DFT results

[r2SCAN] SmOs2 (space group P63/mmc): Sm 5d electron count per atom (filled states) = 2.3, occupied Sm 5d band centre relative to EF = -2.71 eV, Os 5d electron count per atom (filled states) = 6.9, occupied Os 5d band centre relative to EF = -2.86 eV
[r2SCAN] ZnTa2O6 (space group Imm2): density of states effective mass for electrons = 1.4 m_e, conduction band effective density of states Nc at room temperature = 4.4e+19 per cm³, gap to the next-higher conduction band = 0.25 eV, effective hole mass = 2.2 m_e, density of states effective mass of holes = 3.6 m_e, valence band effective density of states Nv at room temperature = 1.7e+20 per cm³